At the LDA + Kubo-Greenwood on PBEsol geometries level, ScSi in the amorphous state (static configuration from a melt quench) (remark: the same calculation in r2SCAN missed its lab check on glasses; a learned potential made the glass) shows a residual resistivity of 226 μΩ cm.
At the r2SCAN with spin–orbit coupling + Boltzmann transport with a constant mean free path level, C5Y4 in Pbam, no. 55 (structure optimized with r2SCAN, axes chosen so that b > a > c) (remark: the same calculation in r2SCAN missed its lab check) shows an apparent carrier density from the size of the mean Hall coefficient at 295 K of 4.04 ×10²² cm⁻³ and a Hall mobility at 295 K per nm of mean free path of 0.727 cm²/(V s).
According to rev-vdW-DF2, BHOC(CH3)(CHC(CH3)(O)) on Ni(111) has a longest O-C bond length within the adsorbate of 1.42 Å and a longest C-C bond length within the adsorbate of 1.51 Å.
According to ωB97M-V//r2SCAN+rVV10, the reaction SiH4(g) → SiH3* + H* (dissociative adsorption) at the two atoms of one dimer (bare As and bare As) on clean GaAs(001)-β2(2×4) (the dimer is a top one, 2.55 nm² cell) (remark: not checked against measurements) has an adsorption energy before reaction (negative if bound) of -0.40 eV and a reaction energy (from the separated reactants to the product) of 0.47 eV.
According to r2SCAN+rVV10, a C atom (bonded to H and 2 C, and to 3 W of the surface) of intact adsorbed Ru(EtCp)2 on bare W(110) surface (0.88 nm⁻² coverage) (remark: partly dissociated, with a bond stretched by over 18%) has a bond length C-H of 1.13 Å, a shortest bond length C-C of 1.49 Å, a longest bond length C-C of 1.53 Å, a shortest bond length C-W (to the surface) of 2.29 Å, a longest bond length C-W (to the surface) of 2.52 Å and a height above the adsorbate-free surface's top heavy atom of 1.8 Å.
According to r2SCAN on HSE06 geometries, fluorine in an interstitial position in GaInO4Zn in P2/m, no. 10 (Ga and Zn ordered in rows, charge 0, spin 1/2, about Cs symmetry, nucleus: F with 2 Zn at 1.93 Å and 1 Ga at 2.03 Å, part of the defect, 2.31 Å from the atom with the most spin) has a net spin on the atom (in its Voronoi cell) of 0.032 electrons.
At the HISS + transition-state theory with a kT/h prefactor level, an Ga3≡N• dangling bond near the SiO2/polar GaN interfaces (1.0 Å into the GaN from interface 2, the N face, (000-1), of GaN against SiO2, total charge 0, reaction: N• + H2 → N-H + H) (remark: one path at one site in one model; the reactants have a lower arrangement; not checked against measurements) shows a log10 of the zero-point-corrected forward rate per second (at 125 °C) of 7.1 and a log10 of the zero-point-corrected forward rate per second (at 400 °C) of 9.7.
At the PBE0-D4//rev-vdW-DF2 level, gaseous ZrF4 in the saturated vapor over solid ZrF4 (framework structure, space group P42/m, 8 formula units per primitive cell) (remark: the same calculation in rev-vdW-DF2 missed its lab check on differences between like compounds; melting and decomposition are ignored) shows a mole fraction (at the temperature where the vapor pressure is 1 Torr) of 1.
According to transition-state theory on HSE06-D3(BJ)//r2SCAN+rVV10, the reaction [C4H10O3Si]H* + Ru(EtCp)2 → [C4H10O3Si]Ru(EtCp)* + EtCpH (Ru(EtCp)2 = bis(ethylcyclopentadienyl)ruthenium) at a full inhibitor layer of butyltrihydroxysilane (bound by Si(nBu)(OH)3 → SiC4H11O3* + H*; 2.8 per nm²) on amorphous SiO2 with a methylated surface, used as a model of SiOCH, having 2.8 Si-CH3 and 1.4 OH per square nanometer (1.45 nm² supercell, gas pressure 10 Pa) (remark: not checked against measurements; one patch of a glass that a learned potential made; the slab may have a lower form; with estimated vibrations) has a log10 of the net rate per site in s⁻¹, ignoring competing reactions (150 °C) of -23.1, a log10 of the net rate per site in s⁻¹, ignoring competing reactions (250 °C) of -18.8 and a log10 of the net rate per site in s⁻¹, ignoring competing reactions (350 °C) of -15.9.
At the r2SCAN on HSE06 geometries level, Cr on Si's site in 4H-SiC in P63mc (4H polytype, charge 0, spin 1, on the quasi-cubic site of Si, about C3v symmetry, nucleus: Si with 4 C at 1.88 to 1.89 Å, 3.07 Å from the atom with the most spin, mean of 9 alike) shows a net spin on the atom (in its Voronoi cell) of 0.010 electrons.
At the r2SCAN meta-GGA level, HfO2 in P2_1/c, no. 14 (monoclinic baddeleyite phase, a < b < c, β = 100°, strained along the (010) normal, all other strain components zero) shows a longitudinal modulus (at small strain) of 446 GPa.
According to r2SCAN meta-GGA, an O atom (bonded to 3 In at 2.07 to 2.18 Å) in amorphous In-Ga mixed oxide with a molar In-to-Ga ratio of 3:1 (quenched structure 2, no defects) (remark: such values missed their lab check; a learned potential made the glass) has a quadrupole coupling C_Q of ¹⁷O of 2.79 MHz and a field-gradient asymmetry η of 0.68.
At the optB88-vdW//rev-vdW-DF2 level, the decomposition of adsorbed SiH3N(C(CH3)(NCH3))(CH3) to adsorbed SiH2N(C(CH3)(NCH3))(CH3) and adsorbed H over Ni-terminated δ-Ni2Si(100) (indexed with b < a < c) (remark: the same calculation in rev-vdW-DF2 missed its lab check; it probably has a faster way to split) shows an activation barrier from the adsorbed reactant of 0.02 eV and an energy of the transition state relative to the gas-phase reactant of -2.71 eV.
According to rev-vdW-DF2, CCHC(ads) on I-precovered Rh(111) with an I areal density of 4.0 × 10^14 cm⁻² (periodic surface cell of 1.01 square nanometres) has a shortest bond from adsorbate C to surface Rh of 1.94 Å, a longest C-C bond length within the adsorbate of 1.46 Å and a C-H bond length within the adsorbate of 1.10 Å.
At the r2SCAN+rVV10 level, OH/RuAl(110), clean surface (coverage 1.00 × 10¹⁴ cm⁻², molecular state) (remark: this method missed its lab check) shows an adsorption energy (negative if bound) of -3.80 eV.
According to scalar-relativistic r2SCAN, an isolated pair of neutral B and V atoms (lowest electronic state found) has a highest occupied orbital energy (1.4 Å apart) of -3.76 eV, a highest occupied orbital energy (1.5 Å apart) of -3.83 eV and a highest occupied orbital energy (1.6 Å apart) of -3.70 eV.
According to rev-vdW-DF2, the band of the symmetric Ti-O stretch of O bonded to three Ti (mixed with the motion of the slab's own bonds; the 3rd highest in wavenumber of 3 such; 2 modes per cell) on TiN(111), with a full layer of O in the places of the next N (slab model with a cell area of 0.9 nm²) (remark: not checked against measurements; an idealized termination; less sure, as it couples to atoms that were held) has an infrared intensity (per cell, field normal to the surface) of 0.0 km/mol.
At the r2SCAN + T-matrix and Boltzmann transport level, substitutional oxygen on the antimony site in B3 AlSb (1E20 defects/cm3 of charge -1, O relaxes away from the ideal site, phonon scattering by carriers not included) (remark: this method missed its lab check on dopants that give free carriers; the defect's scattering is probably a little low) shows a lattice thermal conductivity at 300 K (with only the defect's force-constant change) of 11.0 W/(m K).
According to scalar-relativistic MP2, the In + La system (two neutral atoms in free space) (ΔE = E_pair − ΣE_atom, lowest electronic state identified) (remark: not checked against measurements) has an interaction energy (1.6 Å apart) of 29.63 eV, an interaction energy (1.8 Å apart) of 13.76 eV, an interaction energy (2 Å apart) of 5.810 eV, an interaction energy (2.2 Å apart) of 1.872 eV, an interaction energy (2.4 Å apart) of 0.040 eV and an interaction energy (2.6 Å apart) of -0.899 eV.
At the RPBE//r2SCAN+rVV10 level, the reaction Cu* + 2 Cl* + N2H4(g) → Cu vacancy + CuCl2(N2H4)(g) at a top Cu atom (originally bonded to 4 Cl) on CuCl2(001) (1.67 nm² cell) (remark: not checked against measurements; a lower magnetic state may exist; its electronic state is in doubt) shows an overall reaction energy per atom removed of 0.28 eV.
At the r2SCAN+rVV10 level, the etch step *PtCl + *Cl → PtCl2(g) (the Pt is an adatom, and takes Cl from the terrace) on Pt(111) with 3.7 Cl/nm² on the terrace (in-plane supercell area: 1.07 nm2) (remark: not checked against measurements; its electronic state is in doubt; the open-shell product is less sure) shows a reaction energy (to the separated products) of 3.08 eV, a desorption energy of the gaseous product of 3.33 eV and a desorption energy of the gaseous product (from its lowest adsorbed form found) of 3.57 eV.
At the vdW-DF2 level, SiMe3(NMe2) adsorbed on bare CoSi2(111), ending in a Si-Co-Si trilayer (coverage 0.91 × 10¹⁴ cm⁻², molecular state) (remark: not checked against measurements) shows an adsorption energy (negative if bound) of -0.62 eV.
At the harmonic transition-state theory on rev-vdW-DF2 level, CHCO(a) → CHC(a) + O(a) on the Ru(10-11) facet (remark: this method missed its lab check on barriers) shows a log10 of the forward rate constant in s⁻¹ (200 °C) of 4.8, a log10 of the forward rate constant in s⁻¹ (300 °C) of 6.2, a log10 of the forward rate constant in s⁻¹ (400 °C) of 7.2 and a log10 of the backward rate constant in s⁻¹ (300 °C, per site at unit coverages) of -2.3.
At the DD-PBE0 on HSE06 geometries level, an oxygen divacancy (V_O–V_O) in HfO4Zr in Pc, no. 7 (polar orthorhombic phase, Hf and Zr in alternate (001) planes, charge -1, spin 1/2, on the O site with 2 Hf and 2 Zr at a mean 2.19 Å and the O site with 2 Hf and 2 Zr at a mean 2.19 Å, about C1 symmetry, nucleus: Zr with 6 O at 2.09 to 2.33 Å, 3.44 Å from the atom with the most spin) (remark: hardly checked against measurements for such a metal; this charge is never the stable one; much of the isotropic part may be the PAW potential's error; the isotropic part is numerically unsure by about 3 MHz; the orbital term is left out, and may be large; the isotropic part lacks core polarization) shows an isotropic ⁹¹Zr hyperfine coupling a of 13.1 MHz.